Compound; Case; Method; Remark; Result
initially adsorbate-free W(110) slab with O added at an areal density of 3.5 nm⁻²; recoil ejection of W from the surface, kick along the outward normal to W, 10 W-W and 1 W-O bonds to the surface, 1.15 Å below the highest atom, 0.85 nm² cell at 0 K, one trajectory at 12.17 eV recoil; r2SCAN molecular dynamics; -; "increase in potential energy at t = 15.54 fs 1.29 eV; increase in potential energy at t = 32.35 fs 3.03 eV; increase in potential energy at t = 47.31 fs 4.65 eV; increase in potential energy at t = 68.31 fs 6.07 eV; increase in potential energy at t = 89.31 fs 7.65 eV; increase in potential energy at t = 116.31 fs 9.40 eV"
amorphous HfO₂ slab, bare before O was replaced by 2 Br at 0.8 per nm²; recoil ejection of Hf from the surface, outward kick perpendicular to the surface on the Hf atom (5 Hf-O plus 1 Hf-Br surface bonds, 1.65 Å below the top atom), 1.19 nm² supercell at 0 K, one trajectory after 19.2 eV recoil; r2SCAN molecular dynamics; a learned potential made the glass; "increase in potential energy at t = 109.49 fs 11.68 eV; increase in potential energy at t = 145.04 fs 13.01 eV; increase in potential energy at t = 184.38 fs 14.28 eV; increase in potential energy at t = 212.8 fs 13.44 eV; increase in potential energy at t = 244.82 fs 14.58 eV; increase in potential energy at t = 286.74 fs 14.98 eV"
initially adsorbate-free Al(111) slab with Cl added at an areal density of 14.5 nm⁻²; recoil ejection of AlCl from the surface, kick along the outward normal to the group fragment of 1 Al and 1 Cl as a whole with ligands that it shared with its neighbours, which has 8 Al-Al and 1 Cl-Al bonds to the surface and whose Al lies 5.68 Å below the highest atom, 0.83 nm² cell at 0 K, one trajectory after a recoil of 11.31 eV; r2SCAN molecular dynamics; -; "increase in potential energy at t = 8.97 fs 0.56 eV; increase in potential energy at t = 18.46 fs 1.99 eV; increase in potential energy at t = 28.52 fs 4.16 eV; increase in potential energy at t = 41.18 fs 5.55 eV; increase in potential energy at t = 59.81 fs 5.76 eV; increase in potential energy at t = 83.73 fs 6.27 eV"
1L-WSe₂; one impact of a neutral 25 eV H atom, θ = 0°, impact parameters 0.51 Å to the topmost Se and 1.48 Å to W 1.7 Å below the top, T = 0 K, depth z positive into the slab from the highest host atom, z < 0 above it; r2SCAN molecular dynamics; "the pseudopotentials make the closest collision's repulsion too low; one trajectory, not a mean"; "increase in potential energy at t = 0.1 fs -0.04 eV; increase in potential energy at t = 1 fs -0.07 eV; increase in potential energy at t = 1.9 fs -0.06 eV; increase in potential energy at t = 2.9 fs 0.62 eV; increase in potential energy at t = 4.1 fs 15.12 eV; increase in potential energy at t = 5.2 fs 1.20 eV"
initially bare TiN(100), with N replaced by O at 8.4 per nm²; recoil ejection of TiO from the surface, one trajectory at a recoil energy of 10.32 eV, collective outward-normal kick to TiO including bridging ligands, 2 Ti-N, 2 Ti-O and 4 O-Ti surface bonds, Ti 0.36 Å below the highest atom, 0.71 nm² cell, 0 K; r2SCAN molecular dynamics; -; "increase in potential energy at t = 110.12 fs 7.93 eV; increase in potential energy at t = 149.42 fs 8.22 eV; increase in potential energy at t = 197.08 fs 7.87 eV"
reconstructed amorphous SiO₂ with F; one impact of a neutral 25 eV Xe atom, incident along the surface normal, aim point 0.1 Å from the topmost Si, trajectory 0.89 Å from F (0.8 Å above the top) and 0.10 Å from Si (0.4 Å below the top), T = 0 K, depth measured down from the topmost host atom (negative above); r2SCAN molecular dynamics; "the total energy wasn't well conserved; one trajectory, not a mean; a learned potential made the glass"; "increase in potential energy at t = 1.3 fs -0.02 eV; increase in potential energy at t = 11.6 fs 0.06 eV; increase in potential energy at t = 22.4 fs 0.86 eV; increase in potential energy at t = 33.6 fs 3.47 eV; increase in potential energy at t = 46.3 fs 4.48 eV; increase in potential energy at t = 62.8 fs 10.79 eV"
rearranged form of bare β-Si3N4(0001); one impact of a neutral 25 eV Ar atom, incident along the normal, aimed at a point 0.1 Å from the highest Si atom, on a line that passes 0.10 Å from Si 0.6 Å below the top and 1.66 Å from N at the top, slab at 0 K, depths below the host's highest atom, negative above it; r2SCAN molecular dynamics; one trajectory, not a mean; "increase in potential energy at t = 1.2 fs -0.02 eV; increase in potential energy at t = 7.1 fs 0.06 eV; increase in potential energy at t = 13 fs 0.81 eV; increase in potential energy at t = 19.2 fs 4.56 eV; increase in potential energy at t = 25.2 fs 14.45 eV; increase in potential energy at t = 31.8 fs 12.21 eV"
bare Si(100), with buckled dimers (p(2×2)); one impact of a neutral 25 eV Br atom, incident along the normal, on a line that passes 1.79 Å from Si at the top and 0.84 Å from Si 1.4 Å below the top, slab at 0 K, depths below the host's highest atom, negative above it; r2SCAN molecular dynamics; one trajectory, not a mean; "increase in potential energy at t = 41.1 fs 1.83 eV; increase in potential energy at t = 50.6 fs 3.36 eV; increase in potential energy at t = 166.2 fs 18.05 eV; increase in potential energy at t = 361.2 fs 11.00 eV; increase in potential energy at t = 511.2 fs 9.12 eV; increase in potential energy at t = 694.2 fs 5.70 eV"
pristine Mo(110); one impact of a neutral 75 eV Ar atom, normal impact on a slab at 0 K, aimed 0.1 Å away from the topmost Mo, with a top Mo atom 0.10 Å off the incident axis and another Mo, 2.1 Å deep, 1.47 Å off it, signed depth from the topmost host atom, negative outward; r2SCAN molecular dynamics; one trajectory, not a mean; increase in potential energy at t = 682.9 fs 12.15 eV
pristine Ge(100) in the p(2×2) buckled-dimer reconstruction after an uptake of 9.4 F atoms nm⁻²; recoil ejection of GeF from the surface, single trajectory, E_recoil = 5.927 eV, GeF kicked collectively along the outward normal, 2 Ge–Ge + 2 Ge–F bonds to the surface, Ge depth 1.73 Å below the top atom, cell area 1.28 nm², 0 K; r2SCAN molecular dynamics; -; "increase in potential energy at t = 150.38 fs 3.97 eV; increase in potential energy at t = 179.8 fs 4.18 eV; increase in potential energy at t = 212.49 fs 4.39 eV"
Cl-covered Si₀.₅Ge₀.₅(100)(2×1) (two Cl per dimer, one on each atom); one impact of a neutral 25 eV Ar atom, θ = 0°, impact point 0.1 Å from the uppermost Si atom, impact parameter 0.64 Å to an Cl at +1.9 Å and 0.10 Å to an Si at 0 Å relative to the top, T_s = 0 K, depth positive below the highest host atom, negative above; r2SCAN molecular dynamics; one trajectory, not a mean; "increase in potential energy at t = 507.3 fs 11.07 eV; increase in potential energy at t = 675.3 fs 9.46 eV"
reconstructed amorphous Al₂O₃ with F; one impact of a neutral 25 eV Ar atom, incident at 90° to the surface plane, undeflected path 0.41 Å from Al and 1.94 Å from O, respectively 1.6 and 0.8 Å beneath the highest host atom, depth positive below that atom, target temperature 0 K; r2SCAN molecular dynamics; "one trajectory, not a mean; a learned potential made the glass"; increase in potential energy at t = 240.5 fs 9.25 eV